Calculated properties

wurtzite AlSb, Be on the Al site, in the growth that favours it most by r2SCAN+rVV10 with HSE06 band edges => formation energy with Fermi level in mid gap -0.03 eV
h-BN in P63/mmc, Be on B's site next to a vacancy of B by HSE06 hybrid DFT (remark: Be_B–v_B can rearrange into a lower defect; v_B can rearrange into a lower defect) => binding energy (positive if they attract) (Be_B(-1) + v_B(0) → Be_B–v_B(-1)) 1.19 eV, binding energy (positive if they attract) (Be_B(-1) + v_B(-1) → Be_B–v_B(-2)) -0.33 eV
(110) cubic EuF2 surface, EuF2-terminated, with EuF2 beneath by r2SCAN meta-GGA => surface energy 0.60 J/m2
(01-12) CuGeAsS surface in R3m, AsS-terminated, with Ge beneath and, on the other side, Cu-terminated, with Ge beneath by r2SCAN meta-GGA => mean surface energy 0.65 J/m², mean tensile surface stress averaged over directions 1.0 N/m
AgInTeSe in Cc, Te on the Se site, in the growth that favours it most by r2SCAN+rVV10 with HSE06 band edges => formation energy with Fermi level in mid gap 0.03 eV
corundum Al2O3, diffusion of interstitial Co, q = +1, unpaired electrons: 2 by r2SCAN meta-GGA => migration barrier (within the (0 0 1) plane) 3.02 eV, upper bound on the migration barrier (in all three dimensions) 3.36 eV
BaCaMgAsP in Cmc21, Ca vacancy, in the growth that favours it most by r2SCAN+rVV10 with HSE06 band edges => formation energy with Fermi level in mid gap 1.67 eV
VO(AsO4) in Pnma, (001) face, terminated by 2 O (out of VO2), with V (out of VO2), O, As, 4 O, As, O, VO2 and VO2 beneath, from the bulk band edges by HSE06 hybrid DFT => ionization potential 8.84 eV
Zn3In2Se6 in R3, In on the Zn site by DD-RSH-CAM => transition level above valence band (+1/0) 2.29 eV, transition level below conduction band (+1/0) 0.02 eV
CuAu-ordered In0.5Ga0.5P, Si on the Ga site by DD-RSH-CAM => transition level above valence band (+1/0) 1.81 eV, transition level below conduction band (+1/0) 0.01 eV
CdZnO2 in Pna21, Al on Zn's site by HSE06 hybrid DFT => transition level above valence band (+1/0) 1.58 eV, transition level below conduction band (+1/0) 0.02 eV
(100) Ba4Ti3O10 surface in I4/mmm, Ba4Ti3O10-terminated, with Ba4Ti3O10 beneath by r2SCAN meta-GGA => surface energy 1.08 J/m2